First-principles data

At the r²SCAN level, LaRh2As2 [P4/nmm] shows a density of states within about 0.2 eV of the Fermi energy of 0.658 states/eV per atom.

At the PBEsol level, a tellurium-on-sulfur substitution in silver sulfide bromide [R3, rhombohedral] (substituted fraction x = 1/7) shows a ΔE_sub of 0.14 eV.

At the PBE level, SnSi3 [R3m, rhombohedral] shows a theoretical HOMO-LUMO gap of 0.200 eV and a theoretical largest Eg near the Fermi energy of 0.270 eV.

According to r2SCAN+rVV10, a bismuth-on-selenium substitution (site 1 of 2) in Pt2SSe2Te [Pm, monoclinic] (12.5% Bi doping) has a density of states within about 0.4 eV of the Fermi energy of 0.237 states/eV per atom.

According to PBE, Ag3Co3Sn2 [R-3m, rhombohedral] has an a-axis lattice constant of 4.508 angstrom and a lattice constant c of 22.02 angstrom.

At the SevenNet-0 (machine-learned potential) level, TiNb [Cmmm, orthorhombic] shows a formation energy from the elements of 0.00 eV atom⁻¹.

According to PBE, Pb2HfTiO6 [P4mm] has an a-axis lattice constant of 5.679 angstrom and a lattice constant c of 4.351 angstrom.

At the r²SCAN level, the (11-20) surface of Al2PAs [R3m, rhombohedral] (t_film = 5.9 Å) shows a nearest-neighbor distance averaged over all atoms of 2.360 angstrom, a height difference between the highest and lowest nuclei in the film of 4.454 angstrom and a shortest interatomic distance d_min of 2.311 angstrom.